Computed values

[PBEsol + transition-state theory with r2SCAN vibrations] orthorhombic Cu₃Al (Pmmn, no. 59), stoichiometric composition, lattice parameter a smaller than b (remark: the same calculation in r2SCAN missed its lab check on diffusion in compounds; leaves out a mechanism that could be faster; a lower path may exist): Arrhenius activation energy of the c-axis mass-transport diffusion coefficient of Cu (not the tracer coefficient) at 300 °C = 1.99 eV, base-10 logarithm of the net-transport diffusion coefficient of copper along [001], as distinct from its tracer value, in cm²/s at 100 °C = -28.2, base-10 logarithm of the net-transport diffusion coefficient of copper along [001], as distinct from its tracer value, in cm²/s at 300 °C = -18.8, base-10 logarithm of the net-transport diffusion coefficient of copper along [001], as distinct from its tracer value, in cm²/s at 400 °C = -16.2